Simulation summary

Sn2S3Se (Ima2), neutral S self-interstitial, 24-atom cell, from the pure elements by DFT (PBEsol) (remark: doubtful: it includes the strain energy of another functional's geometry) -> formation energy 0.59 eV